First-principles data

* CaRbCsCl4 (I4mm): r²SCAN formation energy per atom -2.48 eV per atom
* Rb2Te5 (110) (C2/m), 6.7 Å film: HSE computed lowest direct band-gap energy E_dir 1.774 eV
* Pd7MgSb2As2 (C2/m), phosphorus atom occupying an arsenic lattice site, 1 in 8: r²SCAN unit cell dimension a 5.509 Å, cell length b 5.510 Å, cell length c 15.23 Å, mean distance between the dopant and its 5 nearest neighbours 2.336 Å, ΔV_atom/V_atom -0.477 %
* Al3Ga4AsSb6 (Cm), zinc atom occupying a gallium lattice site (site 3 of 4), 1 in 12: r²SCAN+SOC (remark: doubtful: it includes the strain energy of another functional's geometry) substitution energy E_sub 0.50 eV